Simulation summary

| Compound | Case | Functional | Remark | Result |
|---|---|---|---|---|
| theta-aluminum oxide | Hf–Si defect pair (HfAl–SiAl), charge -1, spin 1/2, on the Al site with 4 O at a mean 1.77 Å and the Al site with 6 O at a mean 1.93 Å, about Cs symmetry, nucleus: O with 2 Al at 1.76 to 1.78 Å and 1 Hf at 2.04 Å, 2.04 Å from the atom with the most spin, mean of 2 alike | DD-PBE0 on HSE06 geometries | - | isotropic part of the ¹⁷O hyperfine tensor -30.5 MHz; ¹⁷O dipolar hyperfine coupling T (A∥ = a_iso + 2T) -7.73 MHz; ¹⁷O quadrupole coupling constant -1.80 MHz; site spin magnetisation (Voronoi-cell integration) 0.068 electrons |
| an O vacancy near the interface of HfSiO4 on Si(001) | 0.8 Å into the amorphous HfSiO4 from interface 1, the upper (001) face of Si against HfSiO4, at a site bonded to 2 Si | HISS | one site in one model; one charge is only metastable; a nearby site is lower; a lower state of another sort isn't counted; a lower structure may be missing; the same calculation in HSE06 missed its lab check | +2/0 CTL with respect to the VBM of Si -0.15 eV |